DFT results

Calculations on the reaction Si-O + HBr → Si-Br + H-O of one molecule with one Si-O bond in SiO2 in non-crystalline form (at one 1.61 Å bond picked as typical, with the attacked Si bonded to 4 O, and the leaving O to 2 Si at an angle of 158° to the bond) with rev-vdW-DF2 on r2SCAN+rVV10 geometries (remark: barely checked against measurements; a learned potential made the glass; probably about 0.2 eV too low, to judge by coupled cluster on molecules) yield a transition-state energy (relative to the free gas and the empty glass) of 1.57 eV and an activation barrier (from the molecule's lowest state beside the bond) of 1.81 eV.